First-principles data

With DFT-r2SCAN, we obtain for Va_Al-Hf_Al in θ-Al2O3 (minimum-energy geometry along the jump path) (remark: a rival form or path lies close; not checked against measurements) a lowest principal elastic dipole moment at charge -2 and EF = Ev (positive sign: defect expands the lattice) of 4.8 eV, an intermediate principal value of the elastic dipole tensor (positive = expansive) for charge state -2, Fermi level at the VBM of 12.1 eV and a largest elastic dipole eigenvalue at charge -2, Fermi energy at the valence-band maximum (positive if the lattice expands) of 23.2 eV.

Calculations on S_O-Na_Zn in B4 OZn (most favourable atomic arrangement for each defect charge) with DFT-HSE06 (remark: the pair may not be bound; not checked against measurements) yield a lowest principal elastic dipole moment at charge -1 and EF = Ev (positive sign: defect expands the lattice) of 12.6 eV, an intermediate principal value of the elastic dipole tensor (positive = expansive) for charge state -1, Fermi level at the VBM of 15.0 eV and a largest elastic dipole eigenvalue at charge -1, Fermi energy at the valence-band maximum (positive if the lattice expands) of 15.0 eV.

Calculations on Sn_Si-N_O in alpha-quartz O2Si (most favourable atomic arrangement for each defect charge) with DD-r²SCAN (remark: the supercell may bias an open shell's anisotropy; not checked against measurements) yield a lowest eigenvalue of the elastic dipole tensor in charge state 0 (positive for lattice expansion) of 0.0 eV, a middle principal value of the elastic dipole tensor Pij at q = 0 (positive = expands the crystal) of 3.7 eV and an elastic dipole tensor, max. principal value (q = 0, > 0 for expansion) of 7.6 eV.

Calculations on Ge on La's site next to N on O's site in hexagonal La2O3 (P-3m1) (in its lowest form at each charge) with DFT-r2SCAN (remark: the supercell may bias an open shell's anisotropy; not checked against measurements) yield a lowest principal elastic dipole moment at charge +3 and EF = Ev (positive sign: defect expands the lattice) of -7.0 eV, an intermediate principal value of the elastic dipole tensor (positive = expansive) for charge state +3, Fermi level at the VBM of 1.4 eV and a largest elastic dipole eigenvalue at charge +3, Fermi energy at the valence-band maximum (positive if the lattice expands) of 8.9 eV.

Calculations on Va_Si-B_Si in 4H-CSi (most favourable atomic arrangement for each defect charge) with DD-r²SCAN (remark: the spin is unsure; the pair may not be bound; not checked against measurements) yield a lowest principal elastic dipole moment at charge -3 and EF = Ev (positive sign: defect expands the lattice) of -9.9 eV, an intermediate principal value of the elastic dipole tensor (positive = expansive) for charge state -3, Fermi level at the VBM of -4.5 eV and a largest elastic dipole eigenvalue at charge -3, Fermi energy at the valence-band maximum (positive if the lattice expands) of 7.1 eV.

Calculations on O_i-Hf_In in c-In2O3 (most favourable atomic arrangement for each defect charge) with DD-r²SCAN (remark: not checked against measurements) yield a lowest principal elastic dipole moment at charge -1 and EF = Ev (positive sign: defect expands the lattice) of 3.6 eV, an intermediate principal value of the elastic dipole tensor (positive = expansive) for charge state -1, Fermi level at the VBM of 9.0 eV and a largest elastic dipole eigenvalue at charge -1, Fermi energy at the valence-band maximum (positive if the lattice expands) of 9.7 eV.

With HSEsol, we obtain for Y_Hf-La_Hf in HfO4Si (I41/amd) (most favourable atomic arrangement for each defect charge) (remark: the supercell may bias an open shell's anisotropy; not checked against measurements) a lowest principal elastic dipole moment at charge -1 and EF = Ev (positive sign: defect expands the lattice) of 35.3 eV, an intermediate principal value of the elastic dipole tensor (positive = expansive) for charge state -1, Fermi level at the VBM of 39.1 eV and a largest elastic dipole eigenvalue at charge -1, Fermi energy at the valence-band maximum (positive if the lattice expands) of 43.2 eV.

With DFT-r2SCAN, we obtain for Va_O-Sc_Hf in o-HfO2 (Pca21) (most favourable atomic arrangement for each defect charge) (remark: not checked against measurements) a lowest principal elastic dipole moment at charge +1 and EF = Ev (positive sign: defect expands the lattice) of -5.2 eV, an intermediate principal value of the elastic dipole tensor (positive = expansive) for charge state +1, Fermi level at the VBM of 2.1 eV and a largest elastic dipole eigenvalue at charge +1, Fermi energy at the valence-band maximum (positive if the lattice expands) of 4.5 eV.

Calculations on a K_i center in O4SiZr (I41/amd) (minimum-energy geometry along the jump path) with DFT-HSE06 (remark: not checked against measurements) yield a lowest principal elastic dipole moment at charge +1 and EF = Ev (positive sign: defect expands the lattice) of 8.2 eV, an intermediate principal value of the elastic dipole tensor (positive = expansive) for charge state +1, Fermi level at the VBM of 25.5 eV and a largest elastic dipole eigenvalue at charge +1, Fermi energy at the valence-band maximum (positive if the lattice expands) of 26.8 eV.

With DD-r²SCAN, we obtain for S_O-Be_Ga in β-Ga2O3 (most favourable atomic arrangement for each defect charge) (remark: not checked against measurements) a lowest principal elastic dipole moment at charge -1 and EF = Ev (positive sign: defect expands the lattice) of 0.6 eV, an intermediate principal value of the elastic dipole tensor (positive = expansive) for charge state -1, Fermi level at the VBM of 1.6 eV and a largest elastic dipole eigenvalue at charge -1, Fermi energy at the valence-band maximum (positive if the lattice expands) of 11.3 eV.

Calculations on Se_Si-Pt_Si in diamond cubic Si (Fd-3m) (most favourable atomic arrangement for each defect charge) with DFT-HSE06 yield a lowest principal elastic dipole moment at charge +2 and EF = Ev (positive sign: defect expands the lattice) of -4.3 eV, an intermediate principal value of the elastic dipole tensor (positive = expansive) for charge state +2, Fermi level at the VBM of -4.3 eV and a largest elastic dipole eigenvalue at charge +2, Fermi energy at the valence-band maximum (positive if the lattice expands) of 13.4 eV.

With DD-r²SCAN, we obtain for an Ir_Ga center in wurtzite GaN (P63mc) (most favourable atomic arrangement for each defect charge) (remark: not checked against measurements) a lowest eigenvalue of the elastic dipole tensor in charge state 0 (positive for lattice expansion) of 1.8 eV, a middle principal value of the elastic dipole tensor Pij at q = 0 (positive = expands the crystal) of 7.2 eV and an elastic dipole tensor, max. principal value (q = 0, > 0 for expansion) of 10.2 eV.

Calculations on F_i-Na_Ca in fluorite CaF2 (most favourable atomic arrangement for each defect charge) with DFT-r2SCAN (remark: not checked against measurements) yield a lowest eigenvalue of the elastic dipole tensor in charge state 0 (positive for lattice expansion) of 6.6 eV, a middle principal value of the elastic dipole tensor Pij at q = 0 (positive = expands the crystal) of 6.9 eV and an elastic dipole tensor, max. principal value (q = 0, > 0 for expansion) of 7.0 eV.

Calculations on H_i-Al_Zn in zinc blende SZn (F-43m) (most favourable atomic arrangement for each defect charge) with DD-r²SCAN (remark: not checked against measurements) yield a lowest eigenvalue of the elastic dipole tensor in charge state 0 (positive for lattice expansion) of -1.8 eV, a middle principal value of the elastic dipole tensor Pij at q = 0 (positive = expands the crystal) of 1.8 eV and an elastic dipole tensor, max. principal value (q = 0, > 0 for expansion) of 1.8 eV.

With DD-r²SCAN, we obtain for a Mn_Al center in rhombohedral perovskite AlLaO3 (most favourable atomic arrangement for each defect charge) (remark: rough, as the host's stress is far from linear; the supercell may bias an open shell's anisotropy; not checked against measurements) a lowest eigenvalue of the elastic dipole tensor in charge state 0 (positive for lattice expansion) of 5.3 eV, a middle principal value of the elastic dipole tensor Pij at q = 0 (positive = expands the crystal) of 7.9 eV and an elastic dipole tensor, max. principal value (q = 0, > 0 for expansion) of 11.3 eV.

With DFT-HSE06, we obtain for Va_P-Cd_In in ZB InP (most favourable atomic arrangement for each defect charge) a lowest eigenvalue of the elastic dipole tensor in charge state 0 (positive for lattice expansion) of -9.0 eV, a middle principal value of the elastic dipole tensor Pij at q = 0 (positive = expands the crystal) of -2.5 eV and an elastic dipole tensor, max. principal value (q = 0, > 0 for expansion) of -1.4 eV.

Calculations on N_i-Sc_Al in w-AlN (most favourable atomic arrangement for each defect charge) with DD-r²SCAN (remark: not checked against measurements) yield a lowest principal elastic dipole moment at charge -1 and EF = Ev (positive sign: defect expands the lattice) of 7.7 eV, an intermediate principal value of the elastic dipole tensor (positive = expansive) for charge state -1, Fermi level at the VBM of 32.2 eV and a largest elastic dipole eigenvalue at charge -1, Fermi energy at the valence-band maximum (positive if the lattice expands) of 32.4 eV.

Calculations on Mo on Zr's site in monoclinic ZrO2 (P21/c) (in its lowest form at each charge) with DFT-HSE06 (remark: not checked against measurements) yield a lowest principal elastic dipole moment at charge +2 and EF = Ev (positive sign: defect expands the lattice) of -12.1 eV, an intermediate principal value of the elastic dipole tensor (positive = expansive) for charge state +2, Fermi level at the VBM of -5.4 eV and a largest elastic dipole eigenvalue at charge +2, Fermi energy at the valence-band maximum (positive if the lattice expands) of 1.2 eV.

With DD-r²SCAN, we obtain for O_N-C_B in BN (F-43m) (most favourable atomic arrangement for each defect charge) (remark: not checked against measurements) a lowest principal elastic dipole moment at charge +1 and EF = Ev (positive sign: defect expands the lattice) of -5.2 eV, an intermediate principal value of the elastic dipole tensor (positive = expansive) for charge state +1, Fermi level at the VBM of -5.2 eV and a largest elastic dipole eigenvalue at charge +1, Fermi energy at the valence-band maximum (positive if the lattice expands) of 19.1 eV.

Calculations on Ti_Mg-B_Mg in periclase (MgO) (most favourable atomic arrangement for each defect charge) with DFT-r2SCAN (remark: not checked against measurements) yield a lowest principal elastic dipole moment at charge +3 and EF = Ev (positive sign: defect expands the lattice) of 3.9 eV, an intermediate principal value of the elastic dipole tensor (positive = expansive) for charge state +3, Fermi level at the VBM of 6.2 eV and a largest elastic dipole eigenvalue at charge +3, Fermi energy at the valence-band maximum (positive if the lattice expands) of 12.0 eV.

With DFT-r2SCAN, we obtain for Va_Ga-Sn_Ga in zinc blende GaP (minimum-energy geometry along the jump path) (remark: a rival form or path lies close; not checked against measurements) a lowest principal elastic dipole moment at charge -2 and EF = Ev (positive sign: defect expands the lattice) of -2.8 eV, an intermediate principal value of the elastic dipole tensor (positive = expansive) for charge state -2, Fermi level at the VBM of -1.7 eV and a largest elastic dipole eigenvalue at charge -2, Fermi energy at the valence-band maximum (positive if the lattice expands) of -1.3 eV.

Calculations on Mg_Sc-F_O in cubic O3Sc2 (most favourable atomic arrangement for each defect charge) with DD-r²SCAN (remark: the pair may not be bound; not checked against measurements) yield a lowest principal elastic dipole moment at charge -2 and EF = Ev (positive sign: defect expands the lattice) of 2.6 eV, an intermediate principal value of the elastic dipole tensor (positive = expansive) for charge state -2, Fermi level at the VBM of 5.9 eV and a largest elastic dipole eigenvalue at charge -2, Fermi energy at the valence-band maximum (positive if the lattice expands) of 6.6 eV.

With DFT-r2SCAN, we obtain for N_O-N_O in ordered Hf0.5Zr0.5O2 (Pc) (alloy with ordered site occupancies, energetically preferred defect structure taken separately for each charge) (remark: the supercell may bias an open shell's anisotropy; not checked against measurements) a lowest principal elastic dipole moment at charge +1 and EF = Ev (positive sign: defect expands the lattice) of 1.9 eV, an intermediate principal value of the elastic dipole tensor (positive = expansive) for charge state +1, Fermi level at the VBM of 7.7 eV and a largest elastic dipole eigenvalue at charge +1, Fermi energy at the valence-band maximum (positive if the lattice expands) of 14.3 eV.

With DFT-HSE06, we obtain for B on Be's site next to B on Be's site in wurtzite BeO (P63mc) (in its lowest form at each charge) (remark: the pair may not be bound; not checked against measurements) a lowest principal elastic dipole moment at charge +2 and EF = Ev (positive sign: defect expands the lattice) of -9.0 eV, an intermediate principal value of the elastic dipole tensor (positive = expansive) for charge state +2, Fermi level at the VBM of -8.8 eV and a largest elastic dipole eigenvalue at charge +2, Fermi energy at the valence-band maximum (positive if the lattice expands) of 2.8 eV.